monoclinic Ga₆AlInN₈ [Pm, No. 6]
functional: DFT-PBEsol
remark: doubtful: it includes the strain energy of another functional's geometry
formation energy referenced to the Pmc21 phases of Ga₃AlN₄ and Ga₃InN₄: 11.64 meV/atom